Simulation summary

1. an adlayer of atomic F on W(110), 1.14 nm² cell: rev-vdW-DF2 ΔEf per adsorbate at 0.9 nm^-2 vs. F₂(g), mean -3.90 eV, ΔEf per adsorbate at 2.6 nm^-2 vs. F₂(g), mean -3.96 eV, ΔEf per adsorbate at 5.3 nm^-2 vs. F₂(g), mean -3.98 eV, ΔEf per adsorbate at 7.9 nm^-2 vs. F₂(g), mean -3.97 eV, ΔEf per adsorbate at 10.5 nm^-2 vs. F₂(g), mean -3.93 eV, ΔEf per adsorbate at 14.1 nm^-2 vs. F₂(g), mean -3.86 eV
2. layer of NH₂ adsorbed on the silicon/titanium-terminated (131) face of TiSi₂ in the C54 structure (indexed with a < b < c), 1.11 nm² of surface per periodic cell: optB88-vdW//rev-vdW-DF2 (remark: not checked against measurements; at best metastable in rev-vdW-DF2; lies above a mixture of thinner and denser layers in rev-vdW-DF2) average formation energy per adsorbate at a coverage of 13.6 nm⁻², relative to gas-phase NH₃ and H₂ -0.32 eV
3. Cp-covered Mo(111), 1.55 nm² of surface per periodic cell: rev-vdW-DF2 (remark: not checked against measurements) average formation energy per adsorbate at a coverage of 5.2 nm⁻², relative to gas-phase CH₄ and H₂ 4.93 eV
4. NbSi₂(10-12)-Si surface carrying an atomic C adlayer, 1.53 nm² of surface per periodic cell: optB88-vdW//rev-vdW-DF2 (remark: not checked against measurements; the surface itself rearranges; at best metastable in rev-vdW-DF2; lies above a mixture of thinner and denser layers in rev-vdW-DF2) average formation energy per adsorbate at a coverage of 7.8 nm⁻², relative to gas-phase CH₄ and H₂ 2.13 eV, average formation energy per adsorbate at a coverage of 9.1 nm⁻², relative to gas-phase CH₄ and H₂ 2.22 eV, average formation energy per adsorbate at a coverage of 9.8 nm⁻², relative to gas-phase CH₄ and H₂ 2.22 eV
5. an adlayer of SiF on Si-terminated Mo3Si(110), 1.35 nm² cell: RPBE//rev-vdW-DF2 (remark: not checked against measurements; at best metastable in rev-vdW-DF2; a forced packing, past saturation) mean energy of formation per adspecies at a surface density of 14.0 nm⁻², relative to HF(g), SiH₄(g) and H₂(g) -0.46 eV
6. adsorbed CH₃C on the Si-terminated (112) surface of tetragonal WSi₂, 1.24 nm² of surface per periodic cell: rev-vdW-DF2 (remark: not checked against measurements; the surface itself rearranges; a forced packing, past saturation) average formation energy per adsorbate at a coverage of 9.6 nm⁻², relative to gas-phase CH₄ and H₂ 2.29 eV
7. adsorbed CH₃C on the Al/Sc-terminated (111) surface of Al₃Sc, 1.16 nm² of surface per periodic cell: rev-vdW-DF2 (remark: not checked against measurements) average formation energy per adsorbate at a coverage of 0.9 nm⁻², relative to gas-phase CH₄ and H₂ 2.01 eV, average formation energy per adsorbate at a coverage of 2.6 nm⁻², relative to gas-phase CH₄ and H₂ 1.95 eV, average formation energy per adsorbate at a coverage of 3.4 nm⁻², relative to gas-phase CH₄ and H₂ 1.91 eV, average formation energy per adsorbate at a coverage of 6.9 nm⁻², relative to gas-phase CH₄ and H₂ 1.93 eV
8. an adlayer of Cp on Si-terminated PtSi(011) (axes b < a < c), 1.58 nm² cell: r²SCAN+rVV10//rev-vdW-DF2 (remark: not checked against measurements) average formation energy per adsorbate at a coverage of 0.6 nm⁻², relative to gas-phase CH₄ and H₂ 5.26 eV, average formation energy per adsorbate at a coverage of 1.3 nm⁻², relative to gas-phase CH₄ and H₂ 5.24 eV, average formation energy per adsorbate at a coverage of 1.9 nm⁻², relative to gas-phase CH₄ and H₂ 5.28 eV, average formation energy per adsorbate at a coverage of 2.5 nm⁻², relative to gas-phase CH₄ and H₂ 5.30 eV, average formation energy per adsorbate at a coverage of 3.2 nm⁻², relative to gas-phase CH₄ and H₂ 5.46 eV, average formation energy per adsorbate at a coverage of 3.8 nm⁻², relative to gas-phase CH₄ and H₂ 5.55 eV
9. adsorbed CH on the Ni/Si-terminated (111) surface of NiSi, 1.16 nm² of surface per periodic cell: rev-vdW-DF2 (remark: not checked against measurements) average formation energy per adsorbate at a coverage of 0.9 nm⁻², relative to gas-phase CH₄ and H₂ 0.94 eV, average formation energy per adsorbate at a coverage of 3.5 nm⁻², relative to gas-phase CH₄ and H₂ 1.07 eV, average formation energy per adsorbate at a coverage of 5.2 nm⁻², relative to gas-phase CH₄ and H₂ 1.07 eV
10. Cp-covered Ir(111), 1.61 nm² of surface per periodic cell: rev-vdW-DF2 (remark: not checked against measurements) average formation energy per adsorbate at a coverage of 0.6 nm⁻², relative to gas-phase CH₄ and H₂ 3.61 eV, average formation energy per adsorbate at a coverage of 1.2 nm⁻², relative to gas-phase CH₄ and H₂ 3.71 eV, average formation energy per adsorbate at a coverage of 1.9 nm⁻², relative to gas-phase CH₄ and H₂ 3.81 eV, average formation energy per adsorbate at a coverage of 2.5 nm⁻², relative to gas-phase CH₄ and H₂ 3.88 eV, average formation energy per adsorbate at a coverage of 3.1 nm⁻², relative to gas-phase CH₄ and H₂ 4.29 eV, average formation energy per adsorbate at a coverage of 3.7 nm⁻², relative to gas-phase CH₄ and H₂ 4.75 eV
11. atomic C overlayer on the Si-Ti co-terminated (0001) face of Ti₅Si₃, 1.44 nm² of surface per periodic cell: RPBE//rev-vdW-DF2 (remark: not checked against measurements; the surface itself rearranges; its magnetic state may differ from rev-vdW-DF2's) average formation energy per adsorbate at a coverage of 4.9 nm⁻², relative to gas-phase CH₄ and H₂ 0.82 eV, average formation energy per adsorbate at a coverage of 6.3 nm⁻², relative to gas-phase CH₄ and H₂ 1.11 eV, average formation energy per adsorbate at a coverage of 10.4 nm⁻², relative to gas-phase CH₄ and H₂ 1.55 eV, average formation energy per adsorbate at a coverage of 14.6 nm⁻², relative to gas-phase CH₄ and H₂ 1.79 eV
12. BH-covered Ni(111), 0.85 nm² of surface per periodic cell: RPBE//rev-vdW-DF2 (remark: not checked against measurements) average formation energy per adsorbate at a coverage of 1.2 nm⁻², relative to gas-phase BH₃ and H₂ -1.13 eV, average formation energy per adsorbate at a coverage of 4.7 nm⁻², relative to gas-phase BH₃ and H₂ -1.17 eV, average formation energy per adsorbate at a coverage of 7.1 nm⁻², relative to gas-phase BH₃ and H₂ -1.17 eV, average formation energy per adsorbate at a coverage of 9.4 nm⁻², relative to gas-phase BH₃ and H₂ -1.18 eV, average formation energy per adsorbate at a coverage of 11.8 nm⁻², relative to gas-phase BH₃ and H₂ -1.14 eV, average formation energy per adsorbate at a coverage of 14.2 nm⁻², relative to gas-phase BH₃ and H₂ -1.06 eV